Simulation summary

An O atom (bonded to 1 In and 2 Ga; to 2 In and 2 Ga without the defect; 2.63 Å from the defect) at interstitial H (charge +1; as a hydroxyl; nearest metals Ga at 2.4 Å, Zn at 2.4 Å, Zn at 2.6 Å, In at 2.6 Å and In at 2.7 Å) in amorphous In-Ga-Zn oxide (In:Ga:Zn = 3:2:1) was studied in LAK on r²SCAN geometries (remark: such values missed their lab check; a learned potential made the glass), where its ¹⁷O QCC (C_Q) equals 4.82 MHz.
Ti at the Hf position next to a Li interstitial defect in m-HfO2 (total spin moment of 0 μB in the +1 charge state and 1 μB in the 0 charge state) was studied in DFT-r2SCAN (remark: from an extrapolated curve; such barriers missed their lab check, and real ones can be far lower), where its classical activation energy for electron capture at charge +1, from the CC diagram equals 0.16 eV.
amorphous solid Co50Mo50 (melt-quenched, ferromagnetic initial moments) was studied in DFT-PBEsol (remark: a learned potential made the glass), where its average absolute atomic magnetic moment equals 0.06 Bohr magnetons and its maximum atomic magnetic moment magnitude equals 1.00 Bohr magnetons.
Within optB86b-vdW on r²SCAN geometries, Ti diffusion by exchange with a vacancy in W (Pm-3n) (replacing tungsten, with a tungsten-site vacancy as its partner) (remark: not checked against measurements) is found to have an activation energy for migration in the [100] direction of 2.75 eV, an upper bound on the migration barrier for three-dimensional diffusion of 3.04 eV, a highest saddle-point energy for solute jumps, relative to the most stable solute–vacancy pair of 0.72 eV and a binding energy of the solute–vacancy pair (positive values mean binding) of -0.08 eV.
K on In's site in InAlP2 (P-4m2) (with the pure elements as reservoirs) was studied in r²SCAN with HSE06 band edges (remark: not checked against measurements), where its formation energy with the Fermi level at midgap equals 3.12 eV and its ground-state defect charge for E_F − E_V = E_g/2 equals -1 e.
ScBr3 + CH3 → ScBr2 + CH3Br (abstraction, gas phase) was studied in PW6B95-D3(BJ)//ωB97X-D3(BJ) (remark: the same calculation in ωB97M-V missed its lab check on transition metals' reaction enthalpies), where its ΔH_rxn at 298 K equals 127.0 kJ mol⁻¹.
a polar o-phase (Pca21) ZrO2 (001) film with 6 layers of metal ions and vacuum on both sides (c as the polar axis, each termination takes up 2 NH3 per cell of area 27 Å², terminations named for their as-cleaved polarity) was studied in one-shot HSE06 on r²SCAN+rVV10 orbitals and geometries (remark: not checked against measurements; the film left that phase as it relaxed, and what it became depends on the search; sensitive to the arrangement of H; the k-mesh can miss a band edge), where its ionisation energy of the positively polarised face equals 5.12 eV and its ionization energy of the negative polar surface equals 5.12 eV.
An H atom (neighbours In at 2.01 Å (which has 4 O), In at 2.06 Å (5 O); nearest O at 2.57 and 2.58 Å) at an O vacancy holding one H (charge -1; as H on metal; the missing O was bonded to 3 In; nearest metals In at 1.7 Å, In at 2.0 Å, In at 2.3 Å, In at 2.9 Å and Zn at 3.4 Å) in a-In-Zn-O (cation ratio In:Zn = 5:1) was studied in HSE06 on r²SCAN geometries (remark: such values missed their lab check, which had only other elements; a learned potential made the glass; the structure isn't a minimum in HSE06; it may ionize in a larger cell; metals trap two of the electrons, and in HSE06 such forms are almost never as stable as charge +1), where its NQCC C_Q for ²H equals 0.024 MHz and its asymmetry parameter η of the electric field gradient tensor equals 0.69.
Mn at the Ga position next to a missing N atom in GaN (total spin moment of 5 μB in the 0 charge state and 4 μB in the -1 charge state) was studied in HISS, where its generalized coordinate change ΔQ, charge states 0/-1 equals 2.91 amu^½ Å and its largest atomic displacement between the 0 and -1 charge states equals 0.22 Å.
Within r²SCAN+rVV10, MoCl5 adsorbed on bare TiN(111), ending in Ti (coverage 1.08 per nm², intact) (remark: this method missed its lab check; may include a change of the slab's magnetic state; the slab's magnetism is unchecked; the slab's magnetism is probably much exaggerated; at best metastable, as a reacted form is lower in r2SCAN+rVV10) is found to have an adsorption energy, negative when adsorption is favourable of -9.15 eV.
Within LAK on r²SCAN geometries, an O atom (bonded to 2 Ga and 1 Zn; 2.70 Å from the defect) at interstitial H (charge -1; as H on metal; nearest metals Ga at 1.5 Å, Zn at 2.0 Å, Ga at 3.0 Å, Ga at 3.3 Å and Ga at 3.3 Å) in a-Ga-Zn-O (cation ratio Ga:Zn = 5:1) (remark: such values missed their lab check; a learned potential made the glass; usually not the lowest form at this charge; includes a lasting rearrangement of the glass) is found to have a ¹⁷O QCC (C_Q) of 5.66 MHz.
the reaction Rh(EtCp)(chd)* + O* → Rh(cyclo[CH2CHCHCHCHCH])(EtCp)* + OH* on Rh(100) (chd: 1,3-cyclohexadiene) was studied in harmonic transition-state theory on RPBE//rev-vdW-DF2 (remark: an adsorbate's ring lies on the surface, and has nearly left its metal), where its log10 of the backward rate constant in site⁻¹ s⁻¹ at 300 °C and unit coverages equals -14.5.
Ir diffusion by exchange with a vacancy in MoN (Pnma) (Mo-site substitution plus Mo vacancy, b < c < a cell convention, element-rich limits at the elemental phases or spontaneous vacancy onset, ignoring other compounds) was studied in optB86b-vdW on r²SCAN geometries (remark: the same calculation in r2SCAN missed its lab check; the perfect host can distort, which makes this less sure; diffusion in real samples may be far faster), where its activation energy of diffusion with equilibrium vacancies, Mo-rich equals 3.56 eV and its activation energy of diffusion with equilibrium vacancies, N-rich equals 2.48 eV.
the reaction 7/2 [Al(N(CH3)2)3]2(g) + [NiCl2]2(g) → Ni2Al3(s) + 4 Al(N(CH3)2)2Cl(g) + 13 CH3NCH2(g) + 13/2 H2(g) was studied in ωB97M(2) with measured sublimation enthalpies and rev-vdW-DF2's formation energy of the solid (remark: the same calculation in ωB97M-V missed its lab check), where its ΔH_r at 298 K equals 16.88 eV.
Within DFT-r2SCAN, an O atom (bonded to 2 In and 1 Ga; to 3 In and 1 Ga without the defect; 1.57 Å from the defect) at an O vacancy holding two H (charge +2; as one H on metal and a hydroxyl; the missing O was bonded to 2 In and 2 Ga; nearest metals Ga at 1.8 Å, Ga at 1.9 Å, In at 2.7 Å, In at 3.2 Å and Ga at 3.5 Å) in amorphous In-Ga oxide (In:Ga = 2:1) (remark: not checked against measurements; a learned potential made the glass; includes a lasting rearrangement of the glass; without the cell's charged background, about 0.2 eV higher per unit of positive charge; with the core hole its sign may differ) is found to have an initial-state O 1s core-level shift (CLS) from the mean O binding energy in the defect-free film of -0.07 eV and an initial-state contribution to the O 1s binding energy shift, referenced to the same atom with no defect present of -0.23 eV.
Ti(C6H6)2(g) + 9 AlH(CH3)2(g) = Al3Ti(s) + 6 Al(CH3)3(g) + 2 C6H6(g) + (9/2) H2(g) was studied in rev-vdW-DF2 (remark: this method missed its lab check, putting depositions too far uphill), where its ZPE-uncorrected reaction energy (electronic energies only) equals -5.55 eV, its Gibbs free energy of reaction at 200 °C and 1 bar partial pressure of each gas equals -5.88 eV, its Gibbs free energy of reaction at 300 °C and 1 bar partial pressure of each gas equals -6.00 eV and its Gibbs free energy of reaction at 400 °C and 1 bar partial pressure of each gas equals -6.11 eV.
Within r²SCAN on HSE06 geometries, Hg on Mg's site in MgO (Fm-3m) (charge -1, spin 1/2, about Oh symmetry) is found to have a net spin magnetization summed over all Hg sites of 0.32 electrons, a net spin magnetization summed over all Mg sites of 0.12 electrons and a net spin magnetization summed over all O sites of 0.57 electrons.
Within DFT-r2SCAN, a Ru interstitial defect in Ta5N6 (P6_3/mcm) is found to have a q_Bader(Ru) of 0.83 e, a μ(Ru) of 0 Bohr magnetons, a relaxation volume ΔV_rel of 6.6 Å^3 and a minimum Ru-N distance of 2.11 Å.
Within PBEsol on r²SCAN geometries, Fe at the N position in ZrN (Fm-3m) (chemical potentials bounded by the elemental phases or spontaneous vacancy formation, competing compounds not considered) (remark: not checked against measurements) is found to have a defect formation energy of dissolved Fe, Zr-rich chemical potentials, bulk Fe reference of 2.76 eV and a defect formation energy of dissolved Fe, N-rich chemical potentials, bulk Fe reference of 5.73 eV.
An O atom (of a hydroxyl; neighbours Ga at 1.86 Å (which has 4 O), Ga at 1.88 Å (5 O); H at 0.994 Å; 0.99 Å from the defect) at interstitial H (charge +1; as a hydroxyl; nearest metals Ga at 2.5 Å, Ga at 2.6 Å, Ga at 2.8 Å, Ga at 2.9 Å and In at 3.1 Å) in amorphous In-Ga oxide (In:Ga = 1:2) was studied in DFT-r2SCAN (remark: not checked against measurements; a learned potential made the glass; includes a lasting rearrangement of the glass; without the cell's charged background, about 0.2 eV higher per unit of positive charge; with the core hole its sign may differ), where its initial-state O 1s core-level shift (CLS) from the mean O binding energy in the defect-free film equals 0.82 eV and its initial-state contribution to the O 1s binding energy shift, referenced to the same atom with no defect present equals 0.78 eV.
Within harmonic transition-state theory on r²SCAN+rVV10//rev-vdW-DF2, the reaction Al(C2H5)2(dmap)* → Al(C2H5)(dmap)* + C2H5* on Al-terminated θ-CuAl2(001) (dmap: 1-dimethylamino-2-propoxide) (remark: the same calculation in rev-vdW-DF2 missed its lab check on barriers) is found to have a log10 of the forward rate coefficient in s⁻¹ at 200 °C of 7.1, a log10 of the forward rate coefficient in s⁻¹ at 300 °C of 8.1, a log10 of the forward rate coefficient in s⁻¹ at 400 °C of 8.8 and a log10 of the backward rate constant in site⁻¹ s⁻¹ at 300 °C and unit coverages of 6.8.
Within BEEF-vdW on rev-vdW-DF2 geometries, an ordered monolayer of the phosphonic acid C18H39O3P (R-PO(OH)2 → RPO3* + H2, R = octadecyl) on bare Ta(110) substrate (packing density 3.72 molecules/nm², 2 per supercell) (remark: not checked against measurements) is found to have a reaction energy per molecule relative to the uncoated surface and gas-phase molecules (negative = favorable) of -4.83 eV and a bare-substrate work function of 5.01 eV.
Within HSE06 ΔSCF on r²SCAN geometries, a Ga atom (neighbours O at 1.82, 1.84, 1.84 and 1.90 Å; nearest metal Zn at 3.05 Å) in amorphous Ga-Zn oxide (Ga:Zn = 2:1) (defect-free, quenched sample 3) (remark: not checked against measurements; a learned potential made the glass) is found to have an E_B(Ga 2p) − ⟨E_B(Ga 2p, defect-free film)⟩ of 0.03 eV.
Within BEEF-vdW on rev-vdW-DF2 geometries, an ordered monolayer of the thiol C10H5F17S (R-SH → RS* + ½ H2, R = 1H,1H,2H,2H-perfluorodecyl) on bare Cu(110) substrate (packing density 3.72 molecules/nm², 2 per supercell) (remark: this kind of calculation missed its lab check; without the metal adatoms that real thiolates bind; such changes were mostly too negative; a thicker slab binds a little more weakly) is found to have an overlayer-induced change in work function ΔW of 0.95 eV.